* diamond-cubic Ge (Fd-3m), Tiᵢ, at the measured lattice, charge +1, spin 3/2, about Td symmetry, nucleus: Ge with 4 Ge at 2.43 to 2.45 Å, 5.0 Å from the atom with the most spin, mean of 4 alike: r2SCAN on HSE06 geometries ∫(ρ↑ − ρ↓) dV over the atom's Voronoi cell 0.006 electrons
* monoclinic ZrO₂, nearest-neighbor Si(Zr)–Nb(Zr) pair, charge 0, spin 1/2, about C1 symmetry, nucleus: Si with 4 O at 1.64 to 1.72 Å, part of the defect, 3.8 Å from the atom with the most spin: PBEsol on HSE06 geometries ∫(ρ↑ − ρ↓) dV over the atom's Voronoi cell 0.001 electrons
* zircon-type HfSiO₄, nearest-neighbor v(O)–Ti(Hf) pair, charge +1, spin 1/2, about Cs symmetry, nucleus: Si with 4 O at 1.63 to 1.65 Å, 3.56 Å from the atom with the most spin: HSE06 ∫(ρ↑ − ρ↓) dV over the atom's Voronoi cell 0.002 electrons, site-projected net spin of s character (PAW sphere) 0.001 electrons, net p-electron spin within the atom's projector augmented-wave sphere 0.001 electrons
* wurtzite GaN (P6₃mc), nearest-neighbor P(N)–Li(Ga) pair, charge -1, spin 1/2, about C3v symmetry, nucleus: P with 3 Ga at 2.24 Å and 1 Li at 2.37 Å, part of the defect and with the most spin: DD-PBE0 on HSE06 geometries ∫(ρ↑ − ρ↓) dV over the atom's Voronoi cell 0.496 electrons